First-principles data

Task: estimate the optB88-vdW result for ZrTaAlC [P-6m2] (remark: doubtful: it includes the strain energy of another functional's geometry).
Answer: E_form -0.67 eV per atom